## a single Ir adatom on Rh(111) under 3% of biaxial tension
PBEsol results
remark: functionals disagree on its spin
d(ad–Rh), shortest, most stable site: 2.36 angstrom
elevation above the unadsorbed surface's outermost atom at the energetically lowest site: 1.47 angstrom
Bader charge at the preferred adsorption site: -0.11 e
absolute value of the Hirshfeld-projected spin moment on the adatom, most stable site: 0.00 μ_B
hcp−fcc hollow-site energy difference: -0.208 eV

## single Cu adatom on Rh(1 ML, pseudomorphic)/Ir(111)
r²SCAN+rVV10 results
remark: the program warned about an electronic state; the added element's arrangement is assumed
d(ad–Rh), shortest, most stable site: 2.48 angstrom
elevation above the unadsorbed surface's outermost atom at the energetically lowest site: 1.90 angstrom
Bader charge at the preferred adsorption site: 0.17 e
absolute value of the Hirshfeld-projected spin moment on the adatom, most stable site: 0.00 μ_B
hcp−fcc hollow-site energy difference: 0.028 eV

## isolated Cu adatom on 2 ML of pseudomorphic Rh on Ru(0001)
PBEsol results
remark: the added element's arrangement is assumed
adatom–Rh bond length (shortest) at the lowest-barrier diffusion transition state: 2.39 angstrom
zTS − z_top(clean) for the lowest-barrier hop: 1.88 angstrom
Bader charge at the saddle point of the lowest-barrier hop: 0.19 e
adatom spin moment magnitude (Hirshfeld) at the lowest-barrier hopping saddle point: 0.00 μ_B